Br$_\text{Te}$ in CdTe (q = +1) was studied in r²SCAN, where its avg. Bader charge (4 Cd sites, 3.0 Å from defect center) equals 0.65 e and its avg. Bader charge (11 Te sites, 4.6 Å from defect center) equals -0.59 e.

Within r²SCAN, an added Cd atom in NbC [Fm-3m] (having taken the site of one C, which it pushed off) is found to have a q$_{Bader}$(Cd) of -0.29 e, a Cd magnetic moment of 0 μB, a V$_{rel}$ of 23.2 Å³, a nearest Cd–C separation of 2.20 angstrom and a nearest Cd–Nb separation of 2.50 angstrom.

Within r²SCAN, Cd$_\text{B}$ in TaB$_2$ [P6/mmm] is found to have a q$_{Bader}$(Cd) of -0.65 e, a Cd magnetic moment of 0 μB, a V$_{rel}$ of 17.9 Å³, a nearest Cd–B separation of 2.06 angstrom and a nearest Cd–Ta separation of 2.63 angstrom.

Cd$_\text{N}$ in Nb$_4$N$_3$ [I4/mmm] (lowest-energy inequivalent site) was studied in r²SCAN, where its q$_{Bader}$(Cd) equals -0.84 e, its Cd magnetic moment equals 0 μB, its V$_{rel}$ equals 18.0 Å³, its nearest Cd–Nb separation equals 2.50 angstrom and its nearest Cd–N separation equals 3.11 angstrom.

Within r²SCAN, an extra Cd atom in porous organosilicate glass (SiCOH) with two methyl groups to three Si (charge 0, mean over cells) (remark: the glass is a bond-switching model) is found to have a Cd Bader charge, initial configuration of migration of 0.07 e, a total magnetic moment in the initial state of migration of 0.0 μB, a minimum Cd–neighbour separation at the beginning of the migration path of 3.31 angstrom and an E$_{strain}$ of the glass (initial state of migration) of 0.00 eV.

Within r²SCAN, an added Cd atom in CoSi$_2$ [Fm$\bar{3}$m] (kick-out configuration on an Co site) is found to have a q$_{Bader}$(Cd) of -0.27 e, a Cd magnetic moment of 0 μB, a V$_{rel}$ of 19.4 Å³, a nearest Cd–Si separation of 2.55 angstrom and a nearest Cd–Co separation of 2.58 angstrom.

Within r²SCAN, Cd$_\text{C}$ in HfC [Fm$\bar{3}$m] is found to have a q$_{Bader}$(Cd) of -0.53 e, a Cd magnetic moment of 0 μB, a V$_{rel}$ of 17.2 Å³, a nearest Cd–Hf separation of 2.59 angstrom and a nearest Cd–C separation of 3.28 angstrom.

Diffusion of interstitial cadmium in Ni$_2$Si [Pnma] (short axis b, intermediate axis a, long axis c) was studied in r²SCAN, where its q$_{Bader}$(Cd) at the transition state equals 0.21 e, its Cd magnetic moment at the saddle point equals 0 μB, its saddle-point relaxation volume equals 30.8 Å³, its d$_{min}$(Cd-Ni) at the TS equals 2.32 angstrom and its d$_{min}$(Cd-Si) at the TS equals 2.36 angstrom.